Computed values

The N_B-Mg_B complex in h-boron nitride (at the measured lattice, charge 0, spin 1/2, about C1 symmetry, nucleus: N with 1 N at 1.39 Å and 2 B at 1.45 to 1.47 Å, 1.39 Å from the atom with the most spin) was studied in r2SCAN on HSE06 geometries, where its quadrupole coupling eQVzz/h of ¹⁴N equals 4.99 MHz and its net spin on the atom (in its Voronoi cell) equals 0.066 electrons.

The V_Al-B_Al complex in wurtzite aluminium nitride (charge -1, spin 1, about C1 symmetry, nucleus: N with 3 Al at 1.87 Å, 3.49 Å from the atom with the most spin) was studied in r2SCAN on HSE06 geometries, where its quadrupole coupling eQVzz/h of ¹⁴N equals 4.52 MHz and its net spin on the atom (in its Voronoi cell) equals 0.696 electrons.